DFT results

BN in F-43m, vacancy-C pair (V_N–C_N), charge +1, spin 1/2, about Cs symmetry, nucleus: B with 3 N at 1.57 Å and 1 C at 1.62 Å, 5.28 Å from the atom with the most spin / HSE06 hybrid DFT / e²qQ/h for ¹¹B: -0.85 MHz / η_Q: 0.05 / ∫(ρ↑ − ρ↓) dV over the atom's Voronoi cell: 0.016 electrons / s contribution to the site's PAW-sphere spin magnetisation: 0.003 electrons / site-projected net spin of p character (PAW sphere): 0.010 electrons